Computed values

crystal & case & method & result \\
\hline
oxidative addition Ru(tmm)(CO)$_{2}$(g) + SiHCl$_{3}$(g) → RuH(SiCl$_{3}$)(tmm)(CO)$_{2}$(g) & tmm: trimethylenemethane & ωB97X-D3(BJ) & atomic charge of Ru in the first reactant from Hirshfeld population analysis 0.34 e; bond distance d(Si–H) (reactant 2, reacting bond) 1.47 angstrom; BO_Mayer(Si–H) of the reacting bond in reactant 2 0.94; Si Hirshfeld charge (reactant 2) 0.35 e \\
the gas-phase oxidative addition Ru(CH3)Cp(CO) + CH4 → RuH(CH3)2Cp(CO) & - & ωB97X-D3(BJ) & atomic charge of Ru in the first reactant from Hirshfeld population analysis 0.32 e; bond distance d(C–H) (reactant 2, reacting bond) 1.10 angstrom; BO_Mayer(C–H) of the reacting bond in reactant 2 1.00; C Hirshfeld charge (reactant 2) -0.17 e \\
vapor-phase conversion of Ru(CO)$_{4}$ into RuHBr(CO)$_{4}$ via HBr oxidative addition & - & ωB97X-D3(BJ) & atomic charge of Ru in the first reactant from Hirshfeld population analysis 0.13 e; bond distance d(Br–H) (reactant 2, reacting bond) 1.42 angstrom; BO_Mayer(Br–H) of the reacting bond in reactant 2 0.99; Br Hirshfeld charge (reactant 2) -0.10 e \\
the gas-phase oxidative addition Ru(CH2CHCHCH2)(CO)2 + CH3OH → RuH(CH2CHCHCH2)(CH3O)(CO)2 & - & ωB97X-D3(BJ) & atomic charge of Ru in the first reactant from Hirshfeld population analysis 0.31 e; bond distance d(O–H) (reactant 2, reacting bond) 0.96 angstrom; BO_Mayer(O–H) of the reacting bond in reactant 2 0.98; O Hirshfeld charge (reactant 2) -0.26 e \\
the gas-phase oxidative addition Ru(cod)(CO)2 + CH3CH2I → Ru(C2H5)(cod)I(CO)2 & cod: 1,5-cyclooctadiene & ωB97X-D3(BJ) & atomic charge of Ru in the first reactant from Hirshfeld population analysis 0.24 e; bond distance d(C–I) (reactant 2, reacting bond) 2.13 angstrom; BO_Mayer(C–I) of the reacting bond in reactant 2 1.03; Hirshfeld partial charge on C at the reaction site of the second reactant -0.08 e \\